DFT results

BiRuTe in P2₁/c, hole carriers / r²SCAN + spin-orbit coupling (remark: The undoped crystal's own electrons and holes change the coefficient by 10 μV/K or more up to 10¹⁹ per cm³ at 600 K and up to 10²⁰ at 900 K, and the second set's often at heavier doping and lower temperature too. Those values, of which some even have their sign reversed, hang on the gap, and on giving electrons and holes the same relaxation time. r2SCAN usually makes a gap too narrow. HSE06 gives these bands a gap of 0.76 eV) / Seebeck coefficient at 300 K (doping 1e+18 per cm³): 493 μV/K / Seebeck coefficient at 300 K (doping 1e+19 per cm³): 299 μV/K / Seebeck coefficient at 300 K (doping 1e+20 per cm³): 138 μV/K / Seebeck coefficient at 300 K (doping 1e+21 per cm³): 62 μV/K
Rb₂Zn₃S₄ in Ibam, conduction electrons / HSE06 + spin-orbit coupling / Seebeck coefficient at 300 K (doping 1e+18 per cm³): -322 μV/K / Seebeck coefficient at 300 K (doping 1e+19 per cm³): -144 μV/K / Seebeck coefficient at 300 K (doping 1e+20 per cm³): -37 μV/K
ZrTiO₄ in P2/c, hole carriers / r²SCAN + spin-orbit coupling / Seebeck coefficient at 300 K (doping 1e+18 per cm³): 670 μV/K / Seebeck coefficient at 300 K (doping 1e+19 per cm³): 473 μV/K / Seebeck coefficient at 300 K (doping 1e+20 per cm³): 281 μV/K / Seebeck coefficient at 300 K (doping 1e+21 per cm³): 122 μV/K
K₂S₅ in P2₁2₁2₁, conduction electrons / HSE06 + spin-orbit coupling / Seebeck coefficient at 300 K (doping 1e+18 per cm³): -572 μV/K / Seebeck coefficient at 300 K (doping 1e+19 per cm³): -376 μV/K / Seebeck coefficient at 300 K (doping 1e+20 per cm³): -195 μV/K / Seebeck coefficient at 300 K (doping 1e+21 per cm³): -56 μV/K
TlGaSe₂ in I4/mcm, hole carriers / r²SCAN + spin-orbit coupling (remark: The undoped crystal's own electrons and holes change the coefficient by 10 μV/K or more up to 10¹⁸ per cm³ at 600 K and up to 10¹⁹ at 900 K, and the second set's often at heavier doping and lower temperature too. Those values hang on the gap, and on giving electrons and holes the same relaxation time. r2SCAN usually makes a gap too narrow. HSE06 gives these bands a gap of 0.73 eV) / Seebeck coefficient at 300 K (doping 1e+18 per cm³): 492 μV/K / Seebeck coefficient at 300 K (doping 1e+19 per cm³): 295 μV/K / Seebeck coefficient at 300 K (doping 1e+20 per cm³): 113 μV/K / Seebeck coefficient at 300 K (doping 1e+21 per cm³): 23 μV/K
Lu₃TaO₇ in C222₁, conduction electrons / r²SCAN + spin-orbit coupling / Seebeck coefficient at 300 K (doping 1e+18 per cm³): -602 μV/K / Seebeck coefficient at 300 K (doping 1e+19 per cm³): -406 μV/K / Seebeck coefficient at 300 K (doping 1e+20 per cm³): -224 μV/K / Seebeck coefficient at 300 K (doping 1e+21 per cm³): -98 μV/K
Rh₂MoO₆ in P4₂/mnm, conduction electrons / HSE06 + spin-orbit coupling / Seebeck coefficient at 300 K (doping 1e+18 per cm³): -462 μV/K / Seebeck coefficient at 300 K (doping 1e+19 per cm³): -266 μV/K / Seebeck coefficient at 300 K (doping 1e+20 per cm³): -97 μV/K / Seebeck coefficient at 300 K (doping 1e+21 per cm³): -47 μV/K
V2Te2O9 in Fdd2, holes / r²SCAN + spin-orbit coupling / Seebeck coefficient at 300 K (doping 1e+18 per cm³): 687 μV/K / Seebeck coefficient at 300 K (doping 1e+19 per cm³): 489 μV/K / Seebeck coefficient at 300 K (doping 1e+20 per cm³): 292 μV/K / Seebeck coefficient at 300 K (doping 1e+21 per cm³): 107 μV/K
CaScAlSiO₆ in C2, conduction electrons / r²SCAN + spin-orbit coupling / Seebeck coefficient at 300 K (doping 1e+18 per cm³): -727 μV/K / Seebeck coefficient at 300 K (doping 1e+19 per cm³): -528 μV/K / Seebeck coefficient at 300 K (doping 1e+20 per cm³): -331 μV/K / Seebeck coefficient at 300 K (doping 1e+21 per cm³): -139 μV/K
Ba₂CuO₂Br in R3̄m, hole carriers / HSE06 + spin-orbit coupling (remark: The holes are so heavy that they may hop rather than move in bands, which the calculation assumes) / Seebeck coefficient at 300 K (doping 1e+18 per cm³): 818 μV/K / Seebeck coefficient at 300 K (doping 1e+19 per cm³): 620 μV/K / Seebeck coefficient at 300 K (doping 1e+20 per cm³): 422 μV/K / Seebeck coefficient at 300 K (doping 1e+21 per cm³): 221 μV/K
Ca₆HfS₈ in Fm3̄m, hole carriers / HSE06 + spin-orbit coupling / Seebeck coefficient at 300 K (doping 1e+18 per cm³): 563 μV/K / Seebeck coefficient at 300 K (doping 1e+19 per cm³): 366 μV/K / Seebeck coefficient at 300 K (doping 1e+20 per cm³): 182 μV/K / Seebeck coefficient at 300 K (doping 1e+21 per cm³): 70 μV/K
Tm₂O₂S in P3̄m1, hole carriers / DFT-HSE06 / Seebeck coefficient at 300 K (doping 1e+18 per cm³): 617 μV/K / Seebeck coefficient at 300 K (doping 1e+19 per cm³): 419 μV/K / Seebeck coefficient at 300 K (doping 1e+20 per cm³): 226 μV/K / Seebeck coefficient at 300 K (doping 1e+21 per cm³): 57 μV/K
HgS in P6₃/m, hole carriers / HSE06 + spin-orbit coupling / Seebeck coefficient at 300 K (doping 1e+18 per cm³): 410 μV/K / Seebeck coefficient at 300 K (doping 1e+19 per cm³): 220 μV/K / Seebeck coefficient at 300 K (doping 1e+20 per cm³): 80 μV/K / Seebeck coefficient at 300 K (doping 1e+21 per cm³): 9 μV/K
half-Heusler MgCuBi in F-43m, electrons / HSE06 + spin-orbit coupling / Seebeck coefficient at 300 K (doping 1e+18 per cm³): -3 μV/K / Seebeck coefficient at 300 K (doping 1e+19 per cm³): -3 μV/K / Seebeck coefficient at 300 K (doping 1e+20 per cm³): -3 μV/K / Seebeck coefficient at 300 K (doping 1e+21 per cm³): -4 μV/K
Na₅GaGe₂ in P2₁/m, conduction electrons / HSE06 + spin-orbit coupling / Seebeck coefficient at 300 K (doping 1e+18 per cm³): -234 μV/K / Seebeck coefficient at 300 K (doping 1e+19 per cm³): -95 μV/K / Seebeck coefficient at 300 K (doping 1e+20 per cm³): -45 μV/K
SrCuSbOSe₂ in P2₁/m, conduction electrons / r²SCAN + spin-orbit coupling (remark: The undoped crystal's own electrons and holes change the coefficient by 10 μV/K or more up to 10¹⁸ per cm³ at 900 K, and the second set's often at heavier doping and lower temperature too. Those values hang on the gap, and on giving electrons and holes the same relaxation time. r2SCAN usually makes a gap too narrow. HSE06 gives these bands a gap of 1.78 eV) / Seebeck coefficient at 300 K (doping 1e+18 per cm³): -513 μV/K / Seebeck coefficient at 300 K (doping 1e+19 per cm³): -316 μV/K / Seebeck coefficient at 300 K (doping 1e+20 per cm³): -130 μV/K / Seebeck coefficient at 300 K (doping 1e+21 per cm³): -20 μV/K
BaAu₂Te₂ in I4₁/amd, conduction electrons / HSE06 + spin-orbit coupling / Seebeck coefficient at 300 K (doping 1e+18 per cm³): -433 μV/K / Seebeck coefficient at 300 K (doping 1e+19 per cm³): -240 μV/K / Seebeck coefficient at 300 K (doping 1e+20 per cm³): -82 μV/K
wurtzite BAs in P6₃mc, conduction electrons / HSE06 + spin-orbit coupling / Seebeck coefficient at 300 K (doping 1e+18 per cm³): -519 μV/K / Seebeck coefficient at 300 K (doping 1e+19 per cm³): -323 μV/K / Seebeck coefficient at 300 K (doping 1e+20 per cm³): -144 μV/K / Seebeck coefficient at 300 K (doping 1e+21 per cm³): -59 μV/K
Zr₂NiRuBi₂ in I4̄2d, hole carriers / HSE06 + spin-orbit coupling / Seebeck coefficient at 300 K (doping 1e+18 per cm³): 460 μV/K / Seebeck coefficient at 300 K (doping 1e+19 per cm³): 274 μV/K / Seebeck coefficient at 300 K (doping 1e+20 per cm³): 130 μV/K / Seebeck coefficient at 300 K (doping 1e+21 per cm³): 65 μV/K
CaPdF₆ in R3̄, conduction electrons / r²SCAN + spin-orbit coupling (remark: The electrons are so heavy that they may hop rather than move in bands, which the calculation assumes) / Seebeck coefficient at 300 K (doping 1e+18 per cm³): -816 μV/K / Seebeck coefficient at 300 K (doping 1e+19 per cm³): -618 μV/K / Seebeck coefficient at 300 K (doping 1e+20 per cm³): -420 μV/K / Seebeck coefficient at 300 K (doping 1e+21 per cm³): -226 μV/K
BaBiNbO₆ in P3̄1c, conduction electrons / HSE06 + spin-orbit coupling / Seebeck coefficient at 300 K (doping 1e+18 per cm³): -534 μV/K / Seebeck coefficient at 300 K (doping 1e+19 per cm³): -338 μV/K / Seebeck coefficient at 300 K (doping 1e+20 per cm³): -154 μV/K / Seebeck coefficient at 300 K (doping 1e+21 per cm³): -25 μV/K
Ba3SiO in Pnma, electrons / r²SCAN + spin-orbit coupling (remark: The undoped crystal's own electrons and holes change the coefficient by 10 μV/K or more up to 10¹⁹ per cm³ at 600 K and up to 10¹⁹ at 900 K, and the second set's often at heavier doping and lower temperature too. Those values hang on the gap, and on giving electrons and holes the same relaxation time. r2SCAN usually makes a gap too narrow. HSE06 gives these bands a gap of 0.60 eV) / Seebeck coefficient at 300 K (doping 1e+18 per cm³): -409 μV/K / Seebeck coefficient at 300 K (doping 1e+19 per cm³): -220 μV/K / Seebeck coefficient at 300 K (doping 1e+20 per cm³): -86 μV/K / Seebeck coefficient at 300 K (doping 1e+21 per cm³): -39 μV/K
Ag₂TiF₆ in P4₂/mnm, conduction electrons / HSE06 + spin-orbit coupling (remark: The electrons are so heavy that they may hop rather than move in bands, which the calculation assumes) / Seebeck coefficient at 300 K (doping 1e+18 per cm³): -686 μV/K / Seebeck coefficient at 300 K (doping 1e+19 per cm³): -488 μV/K / Seebeck coefficient at 300 K (doping 1e+20 per cm³): -294 μV/K / Seebeck coefficient at 300 K (doping 1e+21 per cm³): -122 μV/K
Ba₃SrTa₂O₉ in P6₃/m, hole carriers / r²SCAN + spin-orbit coupling (remark: The holes are so heavy that they may hop rather than move in bands, which the calculation assumes) / Seebeck coefficient at 300 K (doping 1e+18 per cm³): 808 μV/K / Seebeck coefficient at 300 K (doping 1e+19 per cm³): 610 μV/K / Seebeck coefficient at 300 K (doping 1e+20 per cm³): 411 μV/K / Seebeck coefficient at 300 K (doping 1e+21 per cm³): 205 μV/K